AuSn4Sb (010) surface (space group C2/c), 8.7 Å thick film
functional: DFT-HSE06
calculated band-gap energy: 0.00 eV

CaBiO2I (space group Cmcm)
functional: DFT-PBEsol
calculated band-gap energy: 2.79 eV